DFT results

indium zinc oxide (amorphous, 5 In per 1 Zn), H atom (neighbours In at 1.78 Å (which has 4 O), In at 2.20 Å (4 O); nearest O at 2.59 and 2.85 Å) at an O vacancy holding one H (charge +1; as H on metal; the missing O was bonded to 3 In; nearest metals In at 2.1 Å, In at 2.3 Å, In at 2.4 Å, Zn at 3.1 Å and In at 3.8 Å) | DFT-r2SCAN (remark: such values missed their lab check, which had only other elements; a learned potential made the glass) | quadrupole coupling C_Q of ²H: 0.058 MHz | field-gradient asymmetry η: 0.19
indium zinc oxide (amorphous, 1 In per 1 Zn), H atom (neighbours Zn at 1.59 Å (which has 3 O), Zn at 1.78 Å (3 O); nearest O at 2.58 and 2.63 Å) at an O vacancy with one H 2.2 Å away (charge -1; as H on metal; the missing O was bonded to 2 In and 1 Zn; the metals nearest to the vacant site are In at 1.6 Å, In at 1.8 Å, Zn at 2.3 Å, In at 3.2 Å and In at 3.3 Å) | LAK on r2SCAN geometries (remark: such values missed their lab check, which had only other elements; a learned potential made the glass; the structure isn't a minimum in HSE06; it may ionize in a larger cell; metals trap two of the electrons, and in HSE06 such forms are almost never as stable as charge +1) | quadrupole coupling C_Q of ²H: 0.055 MHz | field-gradient asymmetry η: 0.59
amorphous InGaZnO4 of low density (5.53 g/cm³), H atom (of a hydroxyl; nearest O at 0.983 and 1.66 Å; its O has Ga at 1.88 Å (which has 4 O), Zn at 2.00 Å (3 O)) at two interstitial H from a split H2 (charge 0; as one H on metal and a hydroxyl; the metals nearest to either H are Zn at 1.7 Å, Zn at 1.7 Å, Zn at 2.3 Å, Ga at 2.4 Å and Ga at 2.6 Å) | HSE06 on r2SCAN geometries (remark: such values missed their lab check, which had only other elements; a learned potential made the glass) | quadrupole coupling C_Q of ²H: 0.234 MHz | field-gradient asymmetry η: 0.02
gallium zinc oxide (amorphous, 1 Ga per 1 Zn), H atom (neighbours Zn at 1.55 Å (which has 3 O), Zn at 2.20 Å (4 O); nearest O at 2.52 and 2.54 Å) at interstitial H (charge -1; as H on metal; nearest metals Zn at 1.6 Å, Zn at 2.2 Å, Zn at 2.4 Å, Zn at 2.8 Å and Ga at 2.8 Å) | DFT-r2SCAN (remark: such values missed their lab check, which had only other elements; a learned potential made the glass; usually not the lowest form at this charge; includes a lasting rearrangement of the glass) | quadrupole coupling C_Q of ²H: 0.072 MHz | field-gradient asymmetry η: 0.03
indium gallium oxide (amorphous, 1 In per 2 Ga), H atom (neighbours Ga at 1.59 Å (which has 3 O), Ga at 2.00 Å (4 O); nearest O at 2.52 and 2.55 Å) at an O vacancy holding one H (charge -1; as H on metal; the missing O was bonded to 3 Ga; nearest metals Ga at 1.6 Å, Ga at 2.1 Å, Ga at 2.9 Å, In at 3.1 Å and In at 3.4 Å) | HSE06 on r2SCAN geometries (remark: such values missed their lab check, which had only other elements; a learned potential made the glass; metals trap two of the electrons, and in HSE06 such forms are almost never as stable as charge +1; includes a lasting rearrangement of the glass) | quadrupole coupling C_Q of ²H: 0.086 MHz | field-gradient asymmetry η: 0.12